First-principles data

[GFN1-xTB (tight binding)] Ge3Si (space group No. 166): average volume per atom = 23.7 A^3/atom
[r²SCAN] Mo3W2Al (space group P4/mmm): average volume per atom = 15.6 A^3/atom
[HISS] Mg2Cd2S3Te (space group R3m): average volume per atom = 26.3 A^3/atom
[PET-MAD-S 1.6 (machine-learned potential)] InGa4P4Sb (space group No. 160): average volume per atom = 22.9 A^3/atom
[GGA-PBEsol] Pb2GeSn (space group No. 156): average volume per atom = 34.7 A^3/atom
[HSE] Cu2Ni3Sn2 (space group No. 166): average volume per atom = 13.9 A^3/atom
[PET-OMat-S (machine-learned potential)] ScLaYAg (space group No. 99): average volume per atom = 27.3 A^3/atom
[PET-OMAD-S (machine-learned potential)] Ti2TaSb (space group No. 123): average volume per atom = 17.6 A^3/atom
[r²SCAN] HfMoN2 (space group No. 58): average volume per atom = 10.9 A^3/atom
[SevenNet-0 (machine-learned potential)] Ge5Si2C (space group No. 156), +0.75% uniaxial strain along [11-20]: average volume per atom = 19.5 A^3/atom
[r²SCAN] Ca4B2O6BrCl (space group No. 156): average volume per atom = 15.5 A^3/atom
[PET-OMat-S (machine-learned potential)] MoSi2-type Cr2Al, +1% uniaxial strain along [100]: average volume per atom = 12.9 A^3/atom